B diffusion along the Σ9 (221)[1-10] symmetric tilt grain boundary in bcc W
functional: PBEsol
remark: the same calculation in r2SCAN missed its lab check
segregation energy, E_seg, with respect to the most stable bulk site in W (negative for attraction): -3.55 eV